Crystal; Space group; Functional; Density of states within about 0.2 eV of the Fermi level [states/eV per atom]
Ru-Ir-Ag compound Ru3Ir2Ag; P3m1; MGGAC; 0.951